| Compound | Functional | Shortest adatom–H bond length at the saddle point of the hop with the lowest activation energy [Å] | Height above the topmost atom of the clean surface at the saddle point of the lowest-barrier hop [Å] | Bader charge at the transition state for the most favourable hop [e] | Unsigned Hirshfeld spin moment of the adatom in the transition state for the easiest hop [Bohr magnetons] |
|---|---|---|---|---|---|
| isolated Zn adatom on H-terminated 4H-SiC(0001) (one H per topmost Si) | r²SCAN+rVV10 | 3.08 | 2.63 | 0.02 | 0.00 |